Crystal; Space group; Functional; Remark; Magnetic moment [μB per atom]
pyrochlore Y2Rh2O7; -; revTPSS; the magnetic order is undecided; 0.2
Rb3KBa4Ti4Nb4O24; P3m1; r2SCAN; -; 0.0
Sr9Pb3Cu6Sn6Sb2Se32; No. 146; r2SCAN; -; 0.0
KO2; No. 71; HSE06+D3; -; 0.0
ordered Mg0.8Cd0.2S; No. 87; r2SCAN; -; 0.0
beta-AuSe; No. 12; rev-vdW-DF2; -; 0.0
CuSbTe2; No. 156; r2SCAN; -; 0.0
RuB3; No. 187; r2SCAN; -; 0.0
ScTeBr; Pmmn; rev-vdW-DF2; -; 0.0
Hg8Mo3O13; No. 2; r²SCAN+rVV10; -; 0.0
CaGeSBr; No. 164; r²SCAN+rVV10; -; 0.0
TaV5C3; No. 12; r2SCAN; -; 0.0
Hf2Zr3B10; P6/mmm; r2SCAN; -; 0.0
PtSe; No. 84; r2SCAN; -; 0.0
GeSe; No. 55; optB86b-vdW; -; 0.0
Au3SbS3; No. 161; r²SCAN+rVV10; -; 0.0